Simulation summary

RPBE//rev-vdW-DF2 predicts that the decomposition of surface-bound RuCl4 to surface-bound RuCl3 and Cl on Ru(0001) with 4.9 coadsorbed C2H5 per nm² (1.02 nm² of surface per periodic cell) (remark: the layer has a lower arrangement that the search missed; the barrier may be too high, as the path starts above the reactants' lowest state; the layer rearranges into a higher form than its reference, and a lower one may exist; the search may have missed a lower arrangement of the layer) has an E_TS(covered) − E_TS(clean), both relative to the gas phase of 3.35 eV. rev-vdW-DF2 predicts that an ordered monolayer of the amine C6H7N (R-NH2 → RNH2*, R = phenyl) on Pd(111) (clean surface) (packing density 4.36 molecules/nm², 2 per supercell) (remark: this kind of calculation missed its lab check; r2SCAN+rVV10's magnetism here may be an artefact; not every molecule is bonded to the surface) has a ML thickness (top atom of uncoated substrate to top atom of film, leaving out H) of 5.7 Å. r²SCAN+rVV10 gives the reaction N2H4 → NH2* + NH2* (dissociative adsorption) on Pt(111) surface, no adsorbates or surface termination groups (cell cross-section 1.07 nm² parallel to the surface) (remark: a structure isn't fully relaxed; its electronic state is in doubt) a ΔZPE‡ (transition state minus adsorbed state) of -0.15 eV, a ZPE(TS) − ZPE(separated reactants) of -0.05 eV and a zero-point vibrational energy (ZPVE) correction to the reaction energy of the product relative to the separated reactants of -0.07 eV. DD-PBE0 on HSE06 geometries gives the Hg(Al) defect in aluminium nitride (charge 0, spin 1/2, about C3v symmetry, nucleus: Hg with 4 N at 2.16 to 2.27 Å, part of the defect, 2.27 Å from the atom with the most spin) (remark: the isotropic part lacks core polarization) a ¹⁹⁹Hg isotropic hyperfine coupling constant A_iso of -1295 MHz and an anisotropic ¹⁹⁹Hg hyperfine constant b (A∥ = a + 2b) of 132 MHz. DFT-r2SCAN predicts that an In atom (bonded to 6 O; 3.51 Å from the defect) at an O vacancy holding one H (charge -1; as H on metal; the missing O was bonded to 2 In, 1 Ga and 1 Zn; nearest metals Zn at 2.0 Å, Ga at 2.1 Å, In at 2.3 Å, In at 2.5 Å and In at 3.2 Å) in amorphous In-Ga-Zn oxide (In:Ga:Zn = 3:1:1) (remark: not checked against measurements; a learned potential made the glass; it may ionize in a larger cell; metals trap two of the electrons, and in HSE06 such forms are almost never as stable as charge +1; without the cell's charged background, about 0.2 eV higher per unit of positive charge; with the core hole its sign may differ) has an In 1s XPS binding energy shift (initial-state approximation) referenced to the mean of all In sites in the defect-free film of -0.25 eV and an In 1s binding energy shift in the initial-state approximation, relative to the same atom without the defect of -0.09 eV. r²SCAN+rVV10 predicts that the band of the O-H stretch of hydrogen-bonded OH bonded to two Hf (the higher in wavenumber of 2 such; one mode per cell) at the reacting site after the step O-H* + SiCl4 → O-SiCl3* + HCl on hydroxylated (-111) surface of monoclinic HfO2 with 2.3 terminal OH/nm² and 2.3 bridging OH/nm² (cell covering 1.3 square nanometres) (remark: not checked against measurements; the product may have lower forms) has an IR intensity per cell with the field normal to the surface of 37 km/mol. DFT-HSE06 predicts that the Va(Ga)-Te(As) associate in gallium monoarsenide (charge 0, spin 1, about C3v symmetry, nucleus: As with 4 Ga at 2.45 to 2.48 Å, 4.12 Å from the atom with the most spin, mean of 6 alike) (remark: the ground state is unsure; probably depends on the cell's size; the isotropic part lacks core polarization; in a test radical the isotropic part was over 25% off the all-electron value) has a ⁷⁵As principal hyperfine coupling constant of smallest magnitude of -2.26 MHz, a principal HFCC A(⁷⁵As), intermediate in magnitude of -2.67 MHz and a ⁷⁵As principal hyperfine coupling constant of largest magnitude of 24.1 MHz. r²SCAN+rVV10 gives a C atom (in C8H24HfN4; bonded to 3 H and N; C-N 1.48 Å; one of 2 alike) of reacted Hf(NMe2)4 (turned into C8H24ClHfN4 (with Cl from the slab, on Ge)) on Ge(100)-(2×1), with one Cl on each dimer atom (coverage 0.78 per nm²) (remark: other products may be lower) a minimum C–H bond length of 1.09 Å, a longest C–H bond of 1.10 Å and a vertical distance above the highest heavy atom of the adsorbate-free surface of -0.2 Å. HSE06 on r²SCAN geometries predicts that an In atom (bonded to 6 O at 2.07 to 2.29 Å) in a-In–Ga–Zn–O with cation ratio In:Ga:Zn = 10:1:1 (defect-free quenched configuration #6) (remark: such values missed their lab check, which had only other elements; a learned potential made the glass) has a quadrupole coupling constant C_Q of ¹¹⁵In of -168 MHz. DFT-HSE06 predicts that the H(i)-Si(Hf) associate in ordered Hf0.5Zr0.5O2 [Pc] (polar orthorhombic phase, Hf and Zr in alternate (001) planes, charge 0, spin 1/2, about C1 symmetry, nucleus: Zr with 7 O at 2.09 to 2.31 Å, 3.3 Å from the atom with the most spin) (remark: this charge is never the stable one; the isotropic part is numerically unsure by about 3 MHz; the isotropic part lacks core polarization) has a zirconium-91 principal hyperfine coupling (smallest in magnitude) of -4.22 MHz, an intermediate-magnitude principal value of the ⁹¹Zr hyperfine tensor of -4.41 MHz and an A(⁹¹Zr) principal value (largest in magnitude) of -6.66 MHz. HSE06 on r²SCAN geometries predicts that a Zn atom (neighbours O at 1.94, 2.03, 2.05 and 2.18 Å; nearest metal Zn at 2.94 Å; 5.17 Å from the defect) at an O vacancy holding one H (charge 0; as H on metal; the missing O was bonded to 2 Ga and 1 Zn; nearest metals Ga at 1.8 Å, Ga at 1.8 Å, Zn at 1.9 Å, Zn at 3.3 Å and Zn at 3.4 Å) in a-GaZnO (Ga:Zn = 1:5) (remark: not checked against measurements; a learned potential made the glass; it may ionize in a larger cell; the isotropic part lacks core polarization; this form is never the stable one in HSE06) has a Fermi contact term a_iso for ⁶⁷Zn of 9.7 MHz, a ⁶⁷Zn HFC tensor principal value of least magnitude of 9.0 MHz, a principal value of A(⁶⁷Zn) with the second-largest magnitude of 9.1 MHz and a largest-magnitude ⁶⁷Zn A-tensor principal component of 10.8 MHz. HSE06 (partly with r²SCAN force constants) + T-matrix predicts that the Zr(C) defect in 3C-carborundum [F-43m] (+2 charge state, Zr relaxes to an interstitial-like position next to the vacated site) (remark: not checked against measurements; the defect's scattering is probably a little low; a charged defect's resonance can depend on the cell's size; from a small supercell, whose images affect the defect strongly) has a f_res,min from the phonon scattering phase shifts, sharp or broad resonance of 5.0 THz. DFT-r2SCAN gives the Sn(Al) defect in aluminium arsenide (in the q = +1 charge state) (remark: such values missed their lab check, which had only other elements; one k-point can split like atoms by about 0.3 eV) an initial-state contribution to the Al 2p XPS binding-energy shift from the pristine crystal, averaged over 11 atoms 4.1 Å from the defect centre of 0.33 eV. r²SCAN ΔSCF on r²SCAN+rVV10 geometries predicts that an O atom (in C6O5W; bonded to C, and to Ga of the surface; O-C 1.27 Å, O-surface Ga 2.03 Å) of reacted W(CO)6 (split into C6O5W (on Ga and N) and O (on Ga)) on bare GaN(10-10) surface (at a coverage of 1.01/nm²) (remark: its lab check passed, but had no case like this; other products may be lower) has an O 1s core ionization energy (relative to the vacuum level of the surface with no adsorbate, calibrated using one experimental peak) of 536.71 eV. rev-vdW-DF2 on r²SCAN+rVV10 geometries predicts that the reaction Si-H + NH3 → Si-NH2 + H2 of one molecule with one Si-H bond in hydrogenated amorphous Si network (H12Si108) in which 10% of the atoms are H (one bond, 1.5 Å, low-TS site, attacked Si: H 1.50 Å, Si 2.35 Å, Si 2.36 Å, Si 2.38 Å, leaving H: 1 Si) (remark: barely checked against measurements; a learned potential made the glass; other bonds change too; probably about 0.2 eV too low, to judge by coupled cluster on molecules; the highest of 2 saddles; includes the molecule's move from another atom, where it may react more easily) has an E_a (from the molecule's lowest state next to the bond) of 1.88 eV. PBEsol on HSE06 geometries gives the Na(i)-Au(Si) associate in elemental silicon (charge +1, spin 1/2, about Cs symmetry, nucleus: Si with 4 Si at 2.35 to 2.36 Å, 3.77 Å from the atom with the most spin, mean of 2 alike) (remark: the ground state is unsure; the isotropic part lacks core polarization) a ²⁹Si isotropic hyperfine coupling constant of -15.2 MHz and an anisotropic ²⁹Si hyperfine constant b (A∥ = a + 2b) of -4.15 MHz. DFT-HSE06 predicts that the H(i)-P(Si) associate in α-quartz silicon(IV) oxide (total spin moment of 1 μB in the -1 charge state and 0 μB in the -2 charge state, with a metastable structure in the -2 charge state) (remark: one charge is never the lowest (negative U); the pair isn't bound at some charges) has an offset ΔQ of the potential energy curve minima for charge states -1 and -2 of 6.06 amu^½ Å and a maximum atomic displacement between charge states -1 and -2 of 0.81 Å. RPBE on r²SCAN+rVV10 geometries gives a tetragonal P4mm PbZr0.5Ti0.5O3(001) ferroelectric capacitor with Pd(001) electrodes under short-circuit boundary conditions (16 cation planes thick, ending in (Zr,Ti)O2 below and PbO above, ordered alloy, fcc Pd strained to fit the film, single domain) (remark: not checked against measurements; sensitive to the k-mesh; sensitive to spin; an interface reacted; such voltages were far off in lab checks, mostly with the wrong sign) a built-in potential V_bi (n-type Schottky barrier at the top electrode minus that at the bottom, at D = 0) of 0.74 V. r²SCAN+rVV10//rev-vdW-DF2 gives atomic Al adsorbed on Al/Co-terminated CoAl(110) precovered with 7.7 Al(CH3) per nm² (0.91 nm² of surface per periodic cell) (remark: the same calculation in rev-vdW-DF2 missed its lab check on clean surfaces; the slab's lower magnetic state isn't used) a ΔE_f (reference: Al(s)) of 0.29 eV and a change in adsorbate binding energy from the clean surface (positive = weakened, negative = strengthened) of 0.83 eV. r²SCAN+rVV10 gives layered hexagonal (held flat) AlN with Ga on 12.5% of the cation sites and Gd on 12.5% of the cation sites (stress-free, one quasi-random Al36Ga6Gd6N48 cell) (remark: not checked against measurements) a lattice constant a of 3.389 Å and a lattice constant c of 4.371 Å. DFT-HSE06 gives missing O atom with H added, near the boundary of amorphous Hf0.5Zr0.5O2 on amorphous SiO2 (0.3 Å into the a-Hf0.5Zr0.5O2 from interface 1) (remark: one site in one model; the passivant doesn't stay bonded at the defect; this method missed its lab check) an isotropic hyperfine coupling constant A_iso of the 177Hf nucleus with the most spin density, charge state +2 of 115.8 MHz. transition-state theory on rev-vdW-DF2//r²SCAN+rVV10 predicts that the reaction O-H* + SiI4 → O-SiI3* + HI (first ligand exchange) on α-Al2O3(0001) bearing 15.3 bridging OH per nm² (hydroxylated) (calculated in a cell of 1.37 square nanometers) (remark: r2SCAN+rVV10 missed its lab check on barriers) has a log10 of the number of barrier crossings per second per free site from the gas at 1 Torr and 100 °C of -8.3, a log10 of the number of barrier crossings per second per free site from the gas at 1 Torr and 200 °C of -6.5, a log10 of the number of barrier crossings per second per free site from the gas at 1 Torr and 300 °C of -5.3, a log10 of the number of barrier crossings per second per free site from the gas at 1 Torr and 400 °C of -4.4, a log10 k for the surface reaction of the adsorbed reactant (k in s⁻¹, 100 °C) of -3.0 and a log10 k for the surface reaction of the adsorbed reactant (k in s⁻¹, 200 °C) of 0.4. HSE06 on r²SCAN geometries predicts that an In atom (with a share of the trapped electrons; neighbours O at 2.11, 2.30, 2.44 and 2.55 Å; nearest metal Ga at 2.75 Å; 3.47 Å from the defect) at interstitial H (charge -1; as a hydroxyl; nearest metals Ga at 2.5 Å, Zn at 2.7 Å, In at 2.7 Å, Ga at 3.0 Å and In at 3.0 Å) in a-In–Ga–Zn–O with cation ratio In:Ga:Zn = 1:4:1 (remark: such values missed their lab check, which had only other elements; a learned potential made the glass; it may ionize in a larger cell; metals trap two of the electrons, and in HSE06 such forms are almost never as stable as charge +1; includes a lasting rearrangement of the glass) has a quadrupole coupling constant C_Q of ¹¹⁵In of -427 MHz and an EFG asymmetry parameter η of 0.70. DFT-r2SCAN predicts that cleavage along the (0001) plane of Ti2AlN [P6_3/mmc] (Mₙ₊₁AXₙ (MAX) phase) (remark: this method missed its lab check; r2SCAN probably overstates the clean faces' magnetism; leaves out plastic flow and lattice trapping) has a K_Ic (Griffith) of 1.20 MPa m^0.5.